According to r2SCAN, an O atom (bonded to 3 In; 3.97 Å from the defect) at an O vacancy (charge +2; the missing O was bonded to 4 In and 1 Ga; nearest metals Ga at 2.2 Å, In at 2.2 Å, In at 2.4 Å, In at 2.5 Å and In at 2.6 Å) in amorphous In-Ga oxide (In:Ga = 3:1) (remark: not checked against measurements; a learned potential made the glass; includes a lasting rearrangement of the glass; without the cell's charged background, about 0.2 eV higher per unit of positive charge; with the core hole its sign may differ) has an O 1s binding energy shift without final-state effects, relative to the O average in the defect-free film of -0.18 eV and an O 1s binding energy shift without final-state effects, relative to the same atom in the absence of the defect of 0.10 eV.